First-principles data

With DFT (PBEsol), we obtain for BaAu3Ga [I4mm] a volume of 23 Å³ per atom.